Task: estimate the r2SCAN result for Be9BO9N in Cm.
Answer: calculated band gap E_g 7.90 eV

Q: What does r²SCAN+rVV10 give for Ge2Bi5 in P2/m, No. 10?
A: The D_calc is 8.84 g/cc, the signed distance to the hull of all other phases (positive above) is 53 meV atom⁻¹, the E_coh per atom is 2.93 eV/atom and the total DOS at the Fermi energy is 0.20 per eV per atom.